Calculated properties

At the DFT-PBEsol level, MnSiAl2 (I4/mmm) shows a density of 4.266 g/cm³, a mean distance to the nearest neighbour of 2.614 Å, a lattice constant a of 3.696 Å, a lattice constant c of 7.806 Å and a mean distance from the Si site to its 12 nearest neighbours of 2.663 Å.

At the DFT-r2SCAN level, Ga3AlBN5 (R3m) shows a density of 5.192 g/cm³, a mean distance to the nearest neighbour of 1.814 Å, a lattice constant a of 3.062 Å, a lattice constant c of 37.47 Å and a mean distance from the N site to its first shell of neighbours of 1.875 Å.